Relaxed structures from a DFT study of Ni on Ga's site at the threading edge (a-type) dislocation in GaN (P63mc)

They can include metastable forms and reference structures, such as a clean host or a free molecule. Learned potentials proposed many of the starting structures, and made any amorphous part.

The defect in the dipole's cell (Ga339N340Ni, charge -1, net moment 2 μB), relaxed in r2SCAN:
680
Lattice="27.1075 0 -0.0001 1.6682 27.6389 -0.0003 0 0 10.3674" pbc="T T T"
Ga 19.481 0.184 0
Ga 22.836 0.221 -0.001
Ga 16.122 0.275 0
Ga 26.234 0.373 0
Ga 2.537 0.546 0.001
Ga 12.72 0.475 0.001
Ga 5.941 0.688 0.001
Ga 9.315 0.661 0.001
Ga 17.84 2.931 -0.001
Ga 21.154 2.903 -0.001
Ga 11.095 3.261 -0.001
Ga 7.634 3.452 0.001
Ga 14.935 8.546 0
Ga 11.922 8.753 -0.001
Ga 13.763 17.234 -0.001
Ga 4.514 17.371 0
Ga 7.613 17.423 0
Ga 10.709 17.375 0.001
Ga 15.464 19.958 0
Ga 2.864 20.08 -0.001
Ga 12.351 20.098 0
Ga 6.027 20.163 0
Ga 9.198 20.17 0
Ga 21.128 22.253 0.028
Ga 24.714 22.518 0
Ga 17.568 22.554 0
Ga 7.614 22.901 -0.001
Ga 10.895 22.872 -0.001
Ga 19.443 25.114 0.002
Ga 22.838 25.088 0.001
Ga 16.014 25.337 0.001
Ga 26.272 25.273 0.001
Ga 2.57 25.45 0
Ga 12.626 25.525 0
Ga 5.943 25.581 0
Ga 9.282 25.612 0
Ni 21.164 19.389 0.117
N 18.025 8.422 1.948
N 21.158 8.375 1.947
N 24.297 8.425 1.947
N 14.93 8.56 1.948
N 27.403 8.569 1.946
N 3.318 8.794 1.938
N 11.913 8.774 1.941
N 6.134 9.192 1.89
N 9.095 9.172 1.893
N 19.626 11.169 1.937
N 22.694 11.167 1.936
N 16.587 11.304 1.94
N 25.739 11.3 1.938
N 1.626 11.532 1.938
N 13.597 11.527 1.94
N 4.561 11.826 1.924
N 10.667 11.815 1.926
N 7.618 11.939 1.921
N 21.159 13.911 1.922
N 18.146 14.032 1.928
N 24.176 14.017 1.926
N 15.176 14.284 1.938
N 27.149 14.276 1.936
N 3.02 14.521 1.935
N 12.202 14.52 1.937
N 6.071 14.656 1.934
N 9.158 14.656 1.935
N 19.682 16.718 1.903
N 22.64 16.694 1.899
N 16.754 17.036 1.933
N 25.568 17.013 1.93
N 1.455 17.24 1.939
N 13.762 17.252 1.94
N 4.513 17.381 1.941
N 7.614 17.43 1.942
N 10.711 17.386 1.942
N 23.9 19.741 1.919
N 18.423 19.771 1.923
N 26.889 19.944 1.936
N 15.427 19.972 1.939
N 2.88 20.082 1.944
N 12.337 20.103 1.946
N 6.031 20.161 1.947
N 9.194 20.169 1.948
N 19.481 0.167 1.968
N 22.836 0.2 1.966
N 16.122 0.255 1.968
N 26.234 0.34 1.964
N 12.721 0.446 1.968
N 2.536 0.514 1.966
N 9.315 0.64 1.972
N 5.941 0.666 1.971
N 17.839 2.914 1.963
N 21.153 2.885 1.962
N 24.483 2.943 1.962
N 14.498 3.03 1.965
N 0.75 3.079 1.963
N 11.096 3.231 1.97
N 4.168 3.268 1.969
N 7.634 3.441 1.983
N 19.527 5.62 1.957
N 22.787 5.627 1.957
N 16.264 5.693 1.96
N 26.068 5.711 1.958
N 12.962 5.845 1.965
N 2.286 5.873 1.963
N 5.702 6.146 1.974
N 9.559 6.118 1.976
N 21.176 19.554 1.959
N 21.126 22.329 1.993
N 17.566 22.533 1.966
N 24.714 22.491 1.964
N 14.188 22.742 1.958
N 28.114 22.691 1.955
N 4.327 22.827 1.956
N 7.613 22.887 1.957
N 10.89 22.859 1.958
N 19.437 25.11 1.973
N 22.844 25.083 1.973
N 26.275 25.242 1.964
N 16.012 25.31 1.967
N 2.572 25.42 1.961
N 12.624 25.504 1.965
N 5.942 25.558 1.963
N 9.281 25.592 1.965
Ga 19.748 18.532 2.541
Ga 22.581 18.5 2.539
Ga 19.49 2.014 2.592
Ga 22.826 2.044 2.592
Ga 16.148 2.102 2.593
Ga 26.196 2.175 2.593
Ga 12.761 2.291 2.596
Ga 2.494 2.352 2.595
Ga 5.926 2.525 2.599
Ga 9.335 2.501 2.599
Ga 21.157 4.726 2.592
Ga 17.879 4.756 2.592
Ga 24.445 4.782 2.591
Ga 0.66 4.914 2.592
Ga 14.579 4.871 2.593
Ga 4.054 5.106 2.596
Ga 11.204 5.072 2.598
Ga 7.643 5.308 2.636
Ga 16.431 7.533 2.594
Ga 19.577 7.461 2.592
Ga 22.742 7.467 2.592
Ga 25.898 7.549 2.593
Ga 1.9 7.696 2.594
Ga 13.333 7.673 2.595
Ga 4.911 7.908 2.594
Ga 10.32 7.886 2.596
Ga 21.159 10.21 2.59
Ga 18.069 10.259 2.592
Ga 24.253 10.262 2.591
Ga 15.023 10.403 2.592
Ga 27.307 10.41 2.591
Ga 3.195 10.636 2.588
Ga 12.032 10.62 2.59
Ga 6.113 10.982 2.588
Ga 9.115 10.968 2.59
Ga 19.624 12.996 2.585
Ga 22.693 12.993 2.584
Ga 16.595 13.142 2.587
Ga 25.73 13.136 2.586
Ga 1.604 13.378 2.587
Ga 13.618 13.375 2.588
Ga 4.578 13.639 2.59
Ga 10.647 13.63 2.591
Ga 7.615 13.74 2.591
Ga 21.156 15.722 2.569
Ga 24.182 15.841 2.573
Ga 18.14 15.86 2.574
Ga 15.195 16.133 2.586
Ga 27.13 16.122 2.584
Ga 3.018 16.35 2.59
Ga 12.203 16.351 2.591
Ga 6.073 16.477 2.591
Ga 9.153 16.477 2.592
Ga 16.868 18.883 2.582
Ga 25.452 18.857 2.579
Ga 1.365 19.076 2.587
Ga 13.848 19.09 2.589
Ga 4.472 19.211 2.589
Ga 10.75 19.217 2.59
Ga 7.614 19.259 2.59
Ga 23.016 21.418 2.564
Ga 19.246 21.469 2.567
Ga 26.477 21.741 2.574
Ga 15.814 21.776 2.577
Ga 2.702 21.905 2.583
Ga 12.507 21.929 2.585
Ga 5.983 21.992 2.587
Ga 9.243 22 2.588
Ga 21.136 24.178 2.584
Ga 24.595 24.315 2.584
Ga 17.681 24.361 2.585
Ga 28.017 24.515 2.586
Ga 14.277 24.573 2.588
Ga 4.284 24.66 2.589
Ga 7.617 24.724 2.59
Ga 10.933 24.696 2.59
Ga 22.83 26.936 2.59
Ga 19.456 26.964 2.59
Ga 26.23 27.077 2.591
Ga 16.055 27.151 2.592
Ga 2.533 27.252 2.592
Ga 12.653 27.348 2.593
Ga 5.931 27.401 2.592
Ga 9.291 27.439 2.593
Ga 7.609 8.455 2.72
N 21.158 4.742 4.549
N 24.444 4.801 4.549
N 16.437 7.527 4.539
N 19.579 7.46 4.54
N 22.741 7.467 4.539
N 25.891 7.546 4.537
N 1.881 7.684 4.533
N 13.35 7.66 4.535
N 4.874 7.881 4.523
N 10.353 7.858 4.526
N 7.607 8.158 4.513
N 18.062 10.243 4.533
N 21.159 10.199 4.532
N 24.259 10.248 4.532
N 15.013 10.38 4.534
N 27.317 10.389 4.532
N 3.205 10.615 4.529
N 12.021 10.597 4.531
N 6.128 10.938 4.506
N 9.099 10.922 4.509
N 19.614 12.973 4.522
N 22.702 12.971 4.521
N 16.572 13.112 4.526
N 25.752 13.108 4.525
N 13.598 13.349 4.532
N 1.623 13.353 4.53
N 4.594 13.615 4.524
N 10.63 13.604 4.525
N 7.614 13.718 4.521
N 21.155 15.687 4.499
N 18.106 15.815 4.508
N 24.214 15.8 4.506
N 15.178 16.106 4.53
N 27.146 16.097 4.527
N 3.032 16.33 4.531
N 12.189 16.33 4.533
N 6.079 16.463 4.531
N 9.147 16.462 4.532
N 19.669 18.45 4.466
N 22.649 18.425 4.463
N 25.456 18.834 4.521
N 16.86 18.858 4.525
N 1.368 19.061 4.535
N 13.844 19.073 4.537
N 4.474 19.205 4.538
N 10.748 19.209 4.54
N 7.614 19.255 4.539
N 26.484 21.757 4.548
N 2.703 21.918 4.548
N 12.507 21.938 4.549
N 5.984 22.003 4.548
N 9.244 22.01 4.548
N 19.49 2.038 4.557
N 16.146 2.128 4.558
N 22.829 2.071 4.555
N 26.199 2.209 4.554
N 12.757 2.322 4.561
N 2.496 2.386 4.559
N 5.928 2.55 4.569
N 9.331 2.525 4.57
N 17.881 4.771 4.551
N 0.655 4.936 4.551
N 14.583 4.889 4.553
N 4.05 5.132 4.561
N 11.207 5.096 4.563
N 7.639 5.32 4.595
N 19.215 21.516 4.559
N 23.061 21.483 4.556
N 15.808 21.787 4.551
N 21.136 24.191 4.57
N 17.675 24.403 4.557
N 24.601 24.362 4.555
N 14.272 24.602 4.555
N 28.021 24.55 4.552
N 4.288 24.687 4.552
N 7.618 24.745 4.553
N 10.931 24.717 4.554
N 19.455 26.991 4.562
N 22.83 26.965 4.561
N 26.235 27.115 4.556
N 16.048 27.186 4.559
N 2.537 27.29 4.556
N 5.935 27.431 4.559
N 12.647 27.378 4.56
N 9.29 27.464 4.56
Ga 19.481 0.186 5.184
Ga 22.836 0.224 5.184
Ga 16.121 0.278 5.185
Ga 26.234 0.372 5.184
Ga 2.537 0.546 5.184
Ga 12.72 0.474 5.185
Ga 5.941 0.687 5.184
Ga 9.315 0.661 5.185
Ga 17.84 2.932 5.183
Ga 21.154 2.904 5.183
Ga 24.483 2.967 5.182
Ga 0.748 3.109 5.182
Ga 14.498 3.053 5.183
Ga 4.168 3.301 5.182
Ga 11.095 3.261 5.183
Ga 7.634 3.451 5.184
Ga 19.53 5.63 5.181
Ga 22.786 5.638 5.18
Ga 16.269 5.701 5.18
Ga 26.063 5.724 5.178
Ga 2.278 5.885 5.174
Ga 12.97 5.854 5.176
Ga 9.557 6.142 5.173
Ga 5.704 6.175 5.171
Ga 18.026 8.416 5.183
Ga 21.159 8.374 5.182
Ga 24.296 8.421 5.181
Ga 14.935 8.546 5.184
Ga 27.398 8.557 5.182
Ga 3.308 8.774 5.181
Ga 11.922 8.752 5.183
Ga 6.163 9.136 5.16
Ga 9.063 9.115 5.163
Ga 19.622 11.159 5.181
Ga 22.697 11.158 5.181
Ga 16.577 11.287 5.182
Ga 25.748 11.285 5.181
Ga 1.634 11.512 5.179
Ga 13.588 11.505 5.18
Ga 4.579 11.8 5.176
Ga 10.648 11.787 5.178
Ga 7.617 11.915 5.176
Ga 21.158 13.896 5.176
Ga 18.131 14.009 5.179
Ga 24.191 13.997 5.178
Ga 15.164 14.264 5.178
Ga 27.161 14.258 5.177
Ga 3.034 14.501 5.181
Ga 12.187 14.498 5.182
Ga 6.077 14.643 5.181
Ga 9.151 14.641 5.182
Ga 22.658 16.65 5.171
Ga 19.661 16.667 5.171
Ga 16.751 17.016 5.176
Ga 25.569 16.997 5.174
Ga 1.458 17.224 5.182
Ga 13.758 17.233 5.183
Ga 4.516 17.371 5.184
Ga 7.613 17.423 5.184
Ga 10.708 17.375 5.185
Ga 18.464 19.74 5.18
Ga 23.852 19.715 5.177
Ga 26.863 19.933 5.182
Ga 15.45 19.958 5.184
Ga 2.869 20.081 5.183
Ga 12.347 20.098 5.185
Ga 6.028 20.164 5.184
Ga 9.197 20.17 5.184
Ga 21.128 22.312 5.223
Ga 24.705 22.517 5.175
Ga 17.575 22.554 5.179
Ga 28.104 22.712 5.179
Ga 4.323 22.845 5.181
Ga 14.198 22.757 5.18
Ga 7.614 22.902 5.183
Ga 10.895 22.873 5.182
Ga 19.44 25.124 5.188
Ga 22.841 25.098 5.187
Ga 16.015 25.335 5.184
Ga 26.271 25.271 5.183
Ga 2.57 25.449 5.183
Ga 12.626 25.525 5.183
Ga 5.943 25.581 5.183
Ga 9.282 25.612 5.184
Ga 21.166 19.163 5.276
N 26.234 0.34 7.147
N 2.536 0.514 7.149
N 17.839 2.913 7.147
N 21.153 2.885 7.146
N 24.483 2.943 7.146
N 14.498 3.03 7.149
N 0.75 3.08 7.147
N 19.527 5.62 7.141
N 22.787 5.627 7.14
N 16.264 5.693 7.144
N 26.068 5.712 7.142
N 12.962 5.845 7.149
N 2.286 5.873 7.147
N 18.025 8.422 7.131
N 21.158 8.376 7.131
N 24.297 8.425 7.13
N 14.93 8.56 7.131
N 27.403 8.569 7.13
N 3.318 8.794 7.121
N 11.913 8.774 7.124
N 6.134 9.192 7.073
N 9.095 9.172 7.077
N 19.626 11.17 7.121
N 22.693 11.168 7.12
N 16.587 11.304 7.124
N 25.739 11.301 7.122
N 1.625 11.532 7.122
N 13.597 11.527 7.124
N 4.56 11.826 7.108
N 10.667 11.815 7.11
N 7.618 11.939 7.104
N 21.159 13.913 7.104
N 18.146 14.032 7.113
N 24.176 14.019 7.111
N 15.177 14.285 7.122
N 27.148 14.277 7.12
N 3.02 14.521 7.119
N 12.202 14.52 7.121
N 6.071 14.656 7.118
N 9.158 14.656 7.119
N 19.679 16.717 7.086
N 22.641 16.697 7.084
N 16.756 17.037 7.117
N 25.565 17.016 7.114
N 1.454 17.24 7.122
N 13.763 17.252 7.124
N 4.513 17.381 7.125
N 7.613 17.43 7.126
N 10.711 17.386 7.126
N 21.168 19.49 7.058
N 18.424 19.777 7.106
N 23.896 19.751 7.102
N 26.886 19.944 7.121
N 15.428 19.971 7.124
N 2.879 20.082 7.128
N 12.337 20.103 7.13
N 6.03 20.161 7.131
N 9.194 20.169 7.132
N 17.559 22.539 7.142
N 24.725 22.5 7.138
N 14.187 22.742 7.141
N 28.117 22.692 7.137
N 4.328 22.827 7.139
N 7.613 22.887 7.14
N 10.89 22.859 7.141
N 26.277 25.244 7.147
N 16.011 25.311 7.149
N 2.573 25.42 7.144
N 12.623 25.504 7.148
N 5.943 25.558 7.146
N 9.28 25.592 7.148
N 19.481 0.166 7.151
N 22.836 0.199 7.15
N 16.123 0.254 7.152
N 12.721 0.447 7.152
N 9.315 0.641 7.156
N 5.941 0.666 7.155
N 11.096 3.231 7.154
N 4.168 3.268 7.153
N 7.634 3.442 7.167
N 5.702 6.146 7.158
N 9.559 6.118 7.16
N 21.13 22.313 7.18
N 19.438 25.106 7.159
N 22.844 25.08 7.158
Ga 19.49 2.013 7.776
Ga 22.826 2.043 7.776
Ga 16.149 2.101 7.777
Ga 26.197 2.176 7.777
Ga 12.761 2.291 7.779
Ga 2.494 2.353 7.779
Ga 5.926 2.525 7.782
Ga 9.335 2.501 7.783
Ga 21.157 4.726 7.775
Ga 17.879 4.755 7.776
Ga 24.445 4.782 7.775
Ga 0.66 4.914 7.776
Ga 14.579 4.871 7.776
Ga 4.054 5.106 7.78
Ga 11.204 5.072 7.782
Ga 7.643 5.308 7.82
Ga 16.431 7.533 7.778
Ga 19.577 7.461 7.776
Ga 22.742 7.467 7.776
Ga 25.898 7.549 7.776
Ga 1.9 7.696 7.778
Ga 13.333 7.673 7.779
Ga 4.91 7.908 7.778
Ga 10.32 7.886 7.78
Ga 21.159 10.211 7.774
Ga 18.069 10.259 7.776
Ga 24.252 10.262 7.775
Ga 15.023 10.403 7.776
Ga 27.307 10.41 7.775
Ga 3.195 10.636 7.772
Ga 12.032 10.621 7.773
Ga 6.113 10.982 7.772
Ga 9.115 10.968 7.773
Ga 19.624 12.997 7.77
Ga 22.692 12.994 7.769
Ga 16.595 13.142 7.773
Ga 25.73 13.137 7.772
Ga 1.603 13.378 7.771
Ga 13.618 13.376 7.772
Ga 4.578 13.639 7.774
Ga 10.647 13.631 7.775
Ga 7.615 13.74 7.775
Ga 21.156 15.724 7.762
Ga 24.18 15.842 7.769
Ga 18.141 15.859 7.77
Ga 15.197 16.134 7.771
Ga 27.128 16.124 7.769
Ga 3.017 16.35 7.774
Ga 12.203 16.351 7.775
Ga 6.073 16.477 7.775
Ga 9.153 16.477 7.776
Ga 19.734 18.532 7.762
Ga 22.588 18.507 7.759
Ga 16.869 18.884 7.776
Ga 25.448 18.859 7.773
Ga 1.363 19.075 7.773
Ga 13.849 19.089 7.775
Ga 4.471 19.211 7.773
Ga 10.751 19.217 7.775
Ga 7.613 19.259 7.774
Ga 23.068 21.449 7.756
Ga 19.213 21.487 7.758
Ga 26.486 21.743 7.76
Ga 15.808 21.776 7.762
Ga 2.703 21.905 7.768
Ga 12.506 21.929 7.769
Ga 5.984 21.991 7.771
Ga 9.243 22 7.772
Ga 21.137 24.168 7.78
Ga 24.601 24.322 7.771
Ga 17.677 24.365 7.772
Ga 28.018 24.516 7.771
Ga 14.276 24.574 7.772
Ga 4.285 24.66 7.773
Ga 7.617 24.724 7.774
Ga 10.933 24.696 7.774
Ga 22.829 26.935 7.776
Ga 19.458 26.962 7.776
Ga 26.231 27.078 7.775
Ga 16.054 27.152 7.776
Ga 2.533 27.253 7.776
Ga 12.652 27.349 7.777
Ga 5.932 27.401 7.776
Ga 9.291 27.439 7.777
Ga 7.609 8.455 7.904
N 22.588 18.445 9.649
N 19.49 2.037 9.741
N 16.146 2.126 9.742
N 22.828 2.07 9.739
N 26.199 2.209 9.738
N 12.757 2.322 9.745
N 2.496 2.387 9.743
N 21.158 4.741 9.733
N 17.881 4.77 9.734
N 24.444 4.801 9.733
N 0.655 4.937 9.735
N 14.583 4.888 9.737
N 4.05 5.132 9.744
N 11.207 5.096 9.746
N 16.438 7.527 9.723
N 19.579 7.46 9.724
N 22.741 7.467 9.723
N 25.891 7.546 9.721
N 1.881 7.685 9.717
N 13.35 7.66 9.719
N 4.874 7.881 9.707
N 10.353 7.859 9.71
N 7.607 8.158 9.696
N 18.063 10.243 9.717
N 21.159 10.198 9.716
N 24.259 10.248 9.716
N 15.015 10.382 9.718
N 27.315 10.391 9.716
N 3.204 10.615 9.713
N 12.022 10.598 9.715
N 6.127 10.939 9.69
N 9.099 10.922 9.693
N 19.615 12.972 9.706
N 22.701 12.97 9.705
N 16.577 13.116 9.711
N 25.747 13.112 9.71
N 13.601 13.35 9.716
N 1.621 13.354 9.714
N 4.593 13.615 9.707
N 10.631 13.605 9.709
N 7.614 13.718 9.704
N 21.155 15.681 9.684
N 18.124 15.824 9.7
N 24.195 15.809 9.697
N 15.185 16.108 9.714
N 27.139 16.1 9.712
N 3.029 16.331 9.715
N 12.192 16.331 9.717
N 6.078 16.463 9.715
N 9.148 16.462 9.716
N 19.726 18.465 9.654
N 25.434 18.838 9.71
N 16.88 18.861 9.714
N 1.36 19.062 9.72
N 13.852 19.074 9.722
N 4.472 19.205 9.722
N 10.75 19.209 9.723
N 7.614 19.255 9.723
N 19.182 21.538 9.736
N 23.098 21.509 9.734
N 15.802 21.79 9.734
N 26.491 21.76 9.731
N 2.705 21.918 9.731
N 12.506 21.938 9.733
N 5.985 22.003 9.731
N 9.244 22.01 9.732
N 17.67 24.406 9.742
N 24.607 24.366 9.74
N 14.271 24.603 9.739
N 28.022 24.551 9.736
N 4.288 24.686 9.736
N 7.618 24.745 9.737
N 10.931 24.717 9.738
N 19.456 26.987 9.746
N 22.829 26.96 9.746
N 26.236 27.117 9.74
N 16.047 27.188 9.743
N 2.538 27.29 9.739
N 5.935 27.431 9.743
N 12.647 27.378 9.744
N 9.29 27.464 9.744
N 9.331 2.525 9.754
N 5.928 2.55 9.753
N 7.639 5.32 9.779
N 21.136 24.169 9.759
Ga 6.163 9.136 10.344
Ga 9.063 9.115 10.346
Ga 19.691 16.715 10.346
Ga 22.629 16.699 10.344
Ga 24.483 2.966 10.365
Ga 0.748 3.109 10.366
Ga 14.499 3.053 10.366
Ga 4.168 3.301 10.366
Ga 19.53 5.629 10.365
Ga 22.786 5.638 10.364
Ga 16.27 5.701 10.363
Ga 26.063 5.724 10.362
Ga 2.278 5.886 10.357
Ga 12.97 5.854 10.359
Ga 9.557 6.142 10.356
Ga 5.704 6.175 10.355
Ga 18.026 8.416 10.366
Ga 21.159 8.373 10.365
Ga 24.296 8.421 10.365
Ga 27.397 8.558 10.365
Ga 3.308 8.774 10.364
Ga 19.622 11.159 10.364
Ga 22.697 11.159 10.364
Ga 16.579 11.29 10.365
Ga 25.746 11.288 10.364
Ga 1.633 11.513 10.363
Ga 13.589 11.506 10.364
Ga 4.578 11.8 10.36
Ga 10.648 11.787 10.361
Ga 7.617 11.916 10.359
Ga 21.158 13.9 10.359
Ga 18.138 14.018 10.361
Ga 24.183 14.007 10.36
Ga 15.167 14.266 10.362
Ga 27.158 14.26 10.36
Ga 3.033 14.502 10.364
Ga 12.189 14.499 10.365
Ga 6.077 14.643 10.365
Ga 9.152 14.641 10.366
Ga 16.764 17.019 10.357
Ga 25.556 17.001 10.356
Ga 1.452 17.224 10.365
Ga 18.521 19.734 10.36
Ga 23.794 19.709 10.358
Ga 26.848 19.933 10.365
Ga 28.106 22.712 10.363
Ga 4.323 22.845 10.365
Ga 14.197 22.757 10.365
